Computed values

| crystal | case | theory | remark | result |
|---|---|---|---|---|
| third transition state in the aqueous cleavage of the Ge-Si bond of Ge(SiH3)2(OH)-SiH3 (a cluster model of SiGe) by F⁻ | 3 further explicit waters, etchant at 1 mol/L, associative path; at this point: H transfer | B3LYP-D4/C-PCM | - | Ge-Si distance (bond to the leaving group) 4.070 Å; magnitude of the imaginary frequency 1103 cm-1 |
| formation of ScBr₂* and CH₃CH(CH₂)CH₃* from Sc(CH₃CH(CH₂)CH₃)Br₂* on Al₃Sc(111) terminated by both Al and Sc atoms | - | rev-vdW-DF2 | - | Sc-C distance in the transition state (breaking bond) 2.91 Å; magnitude of the transition state's imaginary frequency (rigid slab) 59 cm-1; net Bader charge on the adsorbate in the transition state -0.67 e; zero-point correction to the forward barrier -0.01 eV |
| hydroxylated α-cristobalite SiO₂(101) with 4.9 single silanols per nm² | reaction W(CO)6 → W(CO)5* + CO (neutral ligand's displacement), 1.63 nm² supercell | HSE06-D3(BJ)//r²SCAN+rVV10 | not checked against measurements | adsorption energy before reaction (negative if bound) -0.62 eV; reaction energy (from the separated reactants to the separated products) 0.51 eV; reaction energy (from the separated reactants to the adsorbed products, before desorption) 0.15 eV; desorption energy of the gaseous product 0.37 eV |
| initially adsorbate-free monoclinic HfO₂(-111) after uptake of 10.7 HBr per nm² | reaction HBr(g) → HBr(surface, split or whole), 1.31 nm² supercell | rev-vdW-DF2//r²SCAN+rVV10 | not checked against measurements; a rebuilt layer, which a real surface needn't reach | mean reaction energy (from zero up to this coverage) -0.87 eV; mean reaction energy (from 6.9 per nm² up to this coverage) -0.20 eV |
| the gas-phase dissociation SiEt(OMe)2 → Si(OMe)2 + C2H5 | - | r²SCAN-D4//ωB97X-D3(BJ) | not checked against measurements | bond dissociation energy at 0 K 1.59 eV |
| β-Si3N4(10-10) with 4.5 NH2 and 4.5 NH per nm² | etch step (*N)2SiF2 + HF(g) + NH3(g) → (*N)SiF3 + *NH + NH3(g) (HF breaking the Si-N back bond, with NH3 as the proton's relay; once the site has reacted with 1 HF), 1.32 nm² cell | HSE06-D3(BJ)//r²SCAN+rVV10 | not checked against measurements; other bonds change too | reaction energy (from the separated reactants to the separated products, at the best site found) -1.18 eV |
| GaN:P (wurtzite, 4.17% of anion sites substituted) | Ga₄₈P₂N₄₆ supercell, cell shape and volume relaxed to zero stress | HSE06 hybrid DFT | not checked against measurements | longitudinal sound speed along c at open circuit 8.08 km/s |
| polar orthorhombic (Pca21) HfO2 with Y on 3.12% of the cation sites and Ta on 3.12% of the cation sites | stress-free, one quasi-random Hf30YTaO64 cell, single domain, axis 1 the long one and 3 along the polarization as counted from fluorite | r2SCAN meta-GGA | not checked against measurements | piezoelectric constant e33 -1.31 C/m²; piezoelectric constant e31 -1.94 C/m²; piezoelectric constant e32 -1.48 C/m²; piezoelectric constant e15 -0.30 C/m²; piezoelectric constant e24 0.64 C/m² |
| amorphous In-Ga oxide (In:Ga = 1:1) | O atom (bonded to 3 In and 1 Ga; 3.57 Å from the defect) at an O vacancy holding one H (charge -1; as H on metal; the missing O was bonded to 1 In and 2 Ga; nearest metals Ga at 1.9 Å, Ga at 2.0 Å, In at 2.2 Å, In at 3.1 Å and Ga at 3.2 Å) | r2SCAN meta-GGA | such values missed their lab check; a learned potential made the glass; it may ionize in a larger cell; metals trap two of the electrons, and in HSE06 such forms are almost never as stable as charge +1 | quadrupole coupling C_Q of ¹⁷O 2.69 MHz; field-gradient asymmetry η 0.32 |
| the reaction Ru(CH3C(CH)C(CH2)CH3)(CO)3* → Ru(CO)3* + CH3C(CH)C(CH2)CH3* on Ru(0001) | - | r²SCAN+rVV10//rev-vdW-DF2 | the same calculation in rev-vdW-DF2 missed its lab check | activation barrier from the adsorbed reactant 0.11 eV |
| Si–H bond scission by HF₂⁻(aq) in the SiGe model cluster Si(GeH₃)₃–H | plus 3 explicit H2O, etchant conc. 1 M, proceeding associatively | PBE0-D3(BJ)/SMD//B3LYP-D4 | this method missed its lab check; the change with temperature is unreliable | log10 of the Eyring rate per bond in s⁻¹ (80 °C, 1 mol/L of etchant) -2.5 |
| ferroelectric Pca2_1 Hf₀.₅Zr₀.₅O₂(111) film sandwiched between Ru(0001) electrodes under short-circuit conditions | 6 cation planes thick, ordered alloy, hcp Ru strained to fit the film, abrupt single-domain model, polarization counted from cubic fluorite, with 1/2 O removed and 1/2 F added for each outermost cation at its top interface, polarized toward the top interface | TASK on r²SCAN+rVV10 geometries | the same calculation in HSE06 missed its lab check | electron barrier (interface that the polarization points away from) 2.14 eV; electron barrier (interface that the polarization points toward) 2.26 eV; hole barrier (interface that the polarization points away from) 3.15 eV; hole barrier (interface that the polarization points toward) 3.03 eV |
| gaseous SnCl4(NCMe) | name: (acetonitrile)tetrachlorotin | PBE0-D3(BJ)//ωB97X-D3(BJ) | not checked against measurements | vertical ionization energy 10.50 eV; adiabatic ionization energy 9.57 eV; vertical electron affinity 0.86 eV; adiabatic electron affinity (the anion is in loosely held pieces) 2.69 eV; anion vertical detachment energy (the anion is in loosely held pieces) 4.13 eV |
| Ta(110) with 0.8×10¹⁴ cm⁻² F adsorbed on the terrace | etch step *TaOF2 + *F → TaOF3(g) (the Ta is an adatom, and takes F from the terrace), 1.23 nm² supercell | r²SCAN+rVV10 | not checked against measurements; a higher saddle may lie on the way; its electronic state is in doubt | activation barrier 0.69 eV; reverse barrier (from the adsorbed products) 0.21 eV |
| Sc(MeCp)2 adsorbed on Sc/Si-terminated ScSi(010) (axes c < a < b) | - | RPBE//rev-vdW-DF2 | the same calculation in rev-vdW-DF2 missed its lab check | formation energy (against Sc(s), CH4(g) and H2(g)) 11.99 eV |
| amorphous In-Ga-Zn oxide (In:Ga:Zn = 2:2:1) | Zn atom (bonded to 5 O at 1.98 to 2.18 Å), defect-free, quenched sample 8 | r2SCAN meta-GGA | such values missed their lab check; a learned potential made the glass | quadrupole coupling C_Q of ⁶⁷Zn -21.9 MHz; field-gradient asymmetry η 0.89 |
| Mo(110), with half a layer of O in threefold hollows (2×1) | Al atom (bonded to 3 C, and to O of the surface) of intact adsorbed AlEt3, coverage 0.89 per nm² | PBEsol ΔSCF on r²SCAN+rVV10 geometries | not checked against measurements; at best metastable, as a reacted form is lower | core-level Al 2p3/2 binding-energy shift (relative to Al bonded to 3 C in gaseous AlEt3, after adding the adsorbate-free surface's work function) -1.26 eV |
| Ta at the Σ5 (310)[001] symmetric tilt grain boundary in fcc Cu | substituting for Cu, 2.47 solute atoms per nm² | r²SCAN + Landauer transport | this method missed its lab check on pure metals' clean boundaries; may not be converged | specific resistance added to the clean boundary's 0.402 fΩ m²; specific resistance 0.555 fΩ m²; mean electron reflection probability 38.9 %; Landauer conductance per area 0.7003 ×10¹⁵ S/m² |
| Cl substituting for Al at the Σ5 (310)[001] symmetric tilt grain boundary in NiAl with the CsCl structure | solute on the Al site 0.5 Å away from the interface plane, boundary area of 0.78 nm² per solute atom | r2SCAN meta-GGA | not checked against measurements; the solute relaxes over 1 Å off that site | segregation energy from a substitutional site in bulk NiAl (negative if bound) -1.14 eV |
| non-crystalline Ru₂₀Si₈₀ | formed by rapid cooling of the melt | LDA on PBEsol geometries | not fully relaxed; a learned potential made the glass | density of states at the Fermi level 0.27 states/(eV atom) |
| amorphous Ga-Zn oxide (Ga:Zn = 5:1) | O atom (bonded to 3 Ga; 3.88 Å from the defect) at interstitial H (charge -1; as H on metal; nearest metals Ga at 1.7 Å, Ga at 2.0 Å, Ga at 2.5 Å, Zn at 2.9 Å and Ga at 3.1 Å) | r2SCAN meta-GGA | not checked against measurements; a learned potential made the glass; usually not the lowest form at this charge; without the cell's charged background, about 0.2 eV higher per unit of positive charge; with the core hole its sign may differ | initial-state O 1s binding-energy shift (relative to its element's mean in the defect-free film) 0.36 eV; initial-state O 1s binding-energy shift (relative to the same atom without the defect) -0.06 eV |
| dissociation of adsorbed CH₃N(CH₂)CHCN(CH₃)CH₃ into adsorbed CH₃N(CH)CHCN(CH₃)CH₃ and H on Co(0001) | - | r²SCAN+rVV10//rev-vdW-DF2 | not checked against measurements | reaction energy (each species adsorbed separately) -0.09 eV |
| gaseous IrMe3 | name: trimethyliridium | binary-encounter-Bethe (BEB) theory on Hartree-Fock orbitals with an ωB97M-V threshold | not checked against measurements; Hartree-Fock's electronic state may differ from DFT's | total electron-impact ionization cross section at 8 eV 0.0871 Å²; total electron-impact ionization cross section at 10 eV 0.483 Å²; total electron-impact ionization cross section at 12 eV 1.20 Å²; total electron-impact ionization cross section at 15 eV 2.92 Å²; total electron-impact ionization cross section at 20 eV 6.63 Å²; total electron-impact ionization cross section at 30 eV 11.6 Å² |
| a-InGaZnO (In:Ga:Zn = 2:1:1) with one O atom replaced by F | site: O, original bonds: O–Ga 1.83 Å, O–Ga 1.84 Å, O–Zn 2.03 Å | HISS | a learned potential made the glass; not checked against measurements; one site in one model | reaction energy of filling the O vacancy (negative if favourable) (from ½F2, charge 0 when empty and +1 when filled, Fermi level at the conduction band minimum) -4.73 eV; reaction energy of filling the O vacancy (negative if favourable) (from ½F2, charge +2 when empty and +1 when filled, Fermi level at the conduction band minimum) -4.58 eV |